Task: estimate the r2SCAN+rVV10 result for the (0001) surface of Sc2GeTe4 (R-3m).
Answer: semilocal ionisation energy 5.32 eV and semilocal electron affinity 4.62 eV